Cs3SbAsI9 in P3m1 | DFT (PBE) | average electron effective mass 0.30 m₀